Simulation summary

Crystal, Space group, Functional, Result
triclinic Li2Ba2Pb7(P4O13)2(P2O7)2, "P-1, no. 2", r²SCAN shifted to the HSE06 gap with spin–orbit coupling, "E_onset (direct absorption, α = 1/μm) 5.02 eV; calculated absorption edge offset above Eg 0.03 eV; E_onset (direct absorption, α = 10/μm) 5.39 eV; direct-transition absorption coefficient α(589 nm) 0.00 per μm; ideal solar cell efficiency for a 0.5 μm thick absorber with direct absorption only 0.0 %"
cubic Ca3Ni4Sn4 intermetallic, "I-43m, no. 217", r²SCAN, reflectance at a wavelength of 450 nm 48 %; reflectance at a wavelength of 550 nm 46 %; reflectance at a wavelength of 633 nm 50 %; reflectance at a wavelength of 650 nm 52 %
monoclinic thallium lead bismuth selenide Tl3Pb2BiSe6, "C2/m, no. 12", r²SCAN+rVV10, closest Bi–Se contact distance 2.95 Å; closest Pb–Se contact distance 3.02 Å; closest Tl–Se contact distance 3.08 Å
monoclinic strontium calcium lanthanum sulfide SrCa2LaS4, "P2/m, no. 10", r²SCAN, Im ε_inter at ħω = 3 eV 0.24; Im ε_inter at ħω = 5 eV 4.4
orthorhombic zinc cobalt rhodium oxide ZnCoRhO4, "Imma, no. 74", r²SCAN+U shifted to the HSE06 gap, "calculated absorption edge offset above Eg 0.39 eV; E_onset (direct absorption, α = 10/μm) 3.11 eV; direct-transition absorption coefficient α(589 nm) 0.00 per μm; ideal solar cell efficiency for a 0.5 μm thick absorber with direct absorption only 5.3 %"
C17H21N, P-1, r²SCAN+rVV10, G 4.7 GPa; modulus of elasticity in tension 12.3 GPa; Poisson's ratio 0.31; ρ 1.25 g/cm³; bulk modulus (K) 10.5 GPa; Ranganathan–Ostoja-Starzewski anisotropy index 4.3
Sr2Pt7O18, P-1, r²SCAN, mean atomic volume 11.7 Å3/atom
triclinic sodium titanium vanadium oxide Na3Ti2VO6, "P-1, no. 2", r²SCAN+U, V-site Vzz 1.32 ×10²¹ V/m²; (Vxx − Vyy)/Vzz at the V site 0.18; unsigned quadrupole coupling constant (QCC) of V 1.65 MHz; highest NQR transition frequency for V 0.353 MHz
triclinic Fe5Co2 intermetallic, "P-1, no. 2", r²SCAN, Co-site Vzz -1.92 ×10²¹ V/m²; (Vxx − Vyy)/Vzz at the Co site 0.95; unsigned quadrupole coupling constant (QCC) of Co 19.5 MHz; highest NQR transition frequency for Co 3.77 MHz
monoclinic La2Au2Zn3 intermetallic, "C2/m, no. 12", r²SCAN, 11 component of the elastic stiffness tensor in Voigt notation 124 GPa; 12 component of the elastic stiffness tensor in Voigt notation 68.8 GPa; 13 component of the elastic stiffness tensor in Voigt notation 60.4 GPa; 22 component of the elastic stiffness tensor in Voigt notation 113 GPa; 23 component of the elastic stiffness tensor in Voigt notation 48.3 GPa; 33 component of the elastic stiffness tensor in Voigt notation 111 GPa
MnAlSiO5, Pnnm, r²SCAN+U, Néel temperature 94 K; MFA critical temperature Tc 233 K; Curie–Weiss θ -182 K; width of the magnon spectrum 27 meV; largest spin-wave velocity 10 km s⁻¹; spin-wave velocity along the slowest direction 6.6 km s⁻¹
Cs2ZrI6, Fm-3m, r²SCAN+rVV10, mean atomic volume 43.4 Å3/atom